Computed values

Within r2SCAN+U, NaTl3Cu4Te2O12 (space group C2/m) is found to have a distance between the nearest tellurium and oxygen atoms of 1.88 Å, a distance between the nearest copper and oxygen atoms of 1.96 Å, a distance between the nearest sodium and oxygen atoms of 2.38 Å and a distance between the nearest thallium and oxygen atoms of 2.60 Å.